Computed values

We ran r2SCAN+rVV10 on Ag3CsDy2Te5 in Cmcm and found that its electron effective mass is 0.56 m_e.
We ran r2SCAN+rVV10 on gallium(I) iodide in I4/mmm and found that its electron effective mass is 0.31 m_e.
When SrCeAg2F8 in Pmmm is calculated with r2SCAN, the electron effective mass is 21.00 m_e.
When C12H9MnO3S in P2_1/m is calculated with r2SCAN+rVV10, the electron effective mass is 2.70 m_e.
When Cl2I4LiU in C2 is calculated with r2SCAN+rVV10, the electron effective mass is 20.00 m_e.
When Rb3Ce2YS6 in C2/m is calculated with r2SCAN+rVV10, the electron effective mass is 1.10 m_e.
When CuKSSe2Th in Cmcm is calculated with r2SCAN+rVV10, the electron effective mass is 0.86 m_e.
When Cs2Au2P2S6 in C2/m is calculated with r2SCAN+rVV10, the electron effective mass is 0.39 m_e.
We ran r2SCAN+rVV10 on MgInGaTe4 in I-4 and found that its electron effective mass is 0.53 m_e.
When Cl4Ge3S in Cc is calculated with r2SCAN+rVV10, the electron effective mass is 1.80 m_e.
When C14H16MnN2O6 in P21/c is calculated with r2SCAN+rVV10, the electron effective mass is 5.50 m_e.
When CuGaO4Pd in Imma is calculated with r2SCAN, the electron effective mass is 0.71 m_e.